Calculated properties

formula	space group	system	method	result
trigonal W2NbCrN4	P3m1, No. 156	(0001)-plane biaxial strain: +2%, cell clamped out of plane	r2SCAN	electronic DOS in a window of about ±0.4 eV centered on the Fermi energy 0.504 states/eV per atom; mean in-plane stress (negative in compression) 15.29 GPa
trigonal ordered Mg0.5Cd1.5SnO3	P3m1, No. 156	at the lattice parameters of MgCd3Zn2O6	PBEsol	electronic DOS in a window of about ±0.4 eV centered on the Fermi energy 0.158 states/eV per atom
tetragonal Ba3Nb2SnO9	P4/mmm, No. 123	-	r2SCAN	electronic DOS in a window of about ±0.4 eV centered on the Fermi energy 0.188 states/eV per atom
Mo10Ge3Si3	Fmm2	-1.2% uniaxial strain along [100]	SCAN	electronic DOS in a window of about ±0.4 eV centered on the Fermi energy 0.569 states/eV per atom
CrWN2	P3m1	P3m1 order with 6% unlike pairs	PBEsol	electronic DOS in a window of about ±0.4 eV centered on the Fermi energy 0.555 states/eV per atom
trigonal WVSe2Te2	P3m1, No. 156	at the lattice parameters of WMoSe2Te2	PBEsol	electronic DOS in a window of about ±0.4 eV centered on the Fermi energy 0.357 states/eV per atom; spin polarisation of the electronic states near the Fermi level -22.26 %; largest local spin magnetic moment μ_spin 0.755 μB
monoclinic Hf5N5O2	C2/m, No. 12	-	AM05	electronic DOS in a window of about ±0.4 eV centered on the Fermi energy 0.121 states/eV per atom
orthorhombic InHgO	Cmme, No. 67	-	r2SCAN	electronic DOS in a window of about ±0.4 eV centered on the Fermi energy 0.386 states/eV per atom
rhombohedral Mo6NiSe8	R-3, No. 148	-	PBE	electronic DOS in a window of about ±0.4 eV centered on the Fermi energy 0.692 states/eV per atom; spin polarisation of the electronic states near the Fermi level -13.75 %; largest local spin magnetic moment μ_spin 0.429 μB
β-pyrochlore CsOs2O6	-	at 6 GPa	r2SCAN	electronic DOS in a window of about ±0.4 eV centered on the Fermi energy 0.553 states/eV per atom
La3RuAl2O9	P4/mmm	-	revTPSS	electronic DOS in a window of about ±0.4 eV centered on the Fermi energy 0.191 states/eV per atom
hexagonal TaMoCN	P-6, No. 174	-	r2SCAN	electronic DOS in a window of about ±0.4 eV centered on the Fermi energy 0.171 states/eV per atom
monoclinic ordered NbMoSe2.5Te1.5	Pm, No. 6	+1.6% uniaxial deformation along [001], cell otherwise fixed	r2SCAN+rVV10	electronic DOS in a window of about ±0.4 eV centered on the Fermi energy 0.381 states/eV per atom; elastic strain energy 0.598 meV per atom; applied uniaxial stress (σ > 0 for tension) 0.651 GPa
NbMoN2	P-6	-	PW91	electronic DOS in a window of about ±0.4 eV centered on the Fermi energy 0.559 states/eV per atom
hexagonal HfMn6Sn4Ge2	P6/mmm, No. 191	-	optB86b-vdW	electronic DOS in a window of about ±0.4 eV centered on the Fermi energy 0.574 states/eV per atom; spin polarisation of the electronic states near the Fermi level -3.14 %; largest local spin magnetic moment μ_spin 2.171 μB
alpha-Ta5Si3	I4/mcm	-0.8% biaxial strain in the (001) plane	PBEsol	electronic DOS in a window of about ±0.4 eV centered on the Fermi energy 0.376 states/eV per atom; elastic strain energy 2.792 meV per atom; mean in-plane stress (negative in compression) -3.577 GPa